DFT results

LAK on r²SCAN geometries gives an O atom (bonded to 1 In, 1 Ga and 1 Zn; 3.13 Å from the defect) at an O vacancy holding two H (charge +2; as one H on metal and a hydroxyl; the missing O was bonded to 2 In and 2 Zn; nearest metals Zn at 1.9 Å, Zn at 2.0 Å, In at 2.3 Å, In at 2.7 Å and Ga at 3.5 Å) in amorphous InGaZnO4 of low density (5.24 g/cm³) (remark: such values missed their lab check; a learned potential made the glass) a C_Q(¹⁷O) of 5.41 MHz.
r²SCAN gives an O atom (bonded to 3 In; to 4 In without the defect; 1.74 Å from the defect) at interstitial H (charge -1; as a hydroxyl; nearest metals In at 2.6 Å, In at 2.7 Å, In at 2.8 Å, In at 2.8 Å and In at 3.1 Å) in amorphous-phase In2O3 (remark: such values missed their lab check; a learned potential made the glass; it may ionize in a larger cell; metals trap two of the electrons, and in HSE06 such forms are almost never as stable as charge +1; includes a lasting rearrangement of the glass) a C_Q(¹⁷O) of 4.43 MHz and an asymmetry parameter η of the electric field gradient tensor of 0.47.
r²SCAN predicts that an O atom (bonded to 2 In and 1 Ga; 2.76 Å from the defect) at an O vacancy (charge 0; the missing O was bonded to 3 In and 1 Zn; nearest metals Zn at 1.8 Å, In at 1.9 Å, In at 2.1 Å, In at 2.2 Å and In at 3.6 Å) in amorphous indium gallium zinc oxide with an atomic ratio of In:Ga:Zn = 2:1:1 (remark: such values missed their lab check; a learned potential made the glass; includes a lasting rearrangement of the glass) has a C_Q(¹⁷O) of 4.40 MHz and an asymmetry parameter η of the electric field gradient tensor of 0.45.
LAK on r²SCAN geometries predicts that an O atom (bonded to 2 In and 1 Ga; to 1 In and 2 Ga without the defect; 2.09 Å from the defect) at interstitial H (charge -1; as a hydroxyl; nearest metals Ga at 2.4 Å, In at 2.6 Å, In at 2.7 Å, Ga at 2.8 Å and Ga at 2.9 Å) in amorphous indium gallium oxide with an atomic In:Ga ratio of 1:1 (remark: such values missed their lab check; a learned potential made the glass; the structure isn't a minimum in HSE06; metals trap two of the electrons, and in HSE06 such forms are almost never as stable as charge +1; includes a lasting rearrangement of the glass) has a C_Q(¹⁷O) of 5.27 MHz.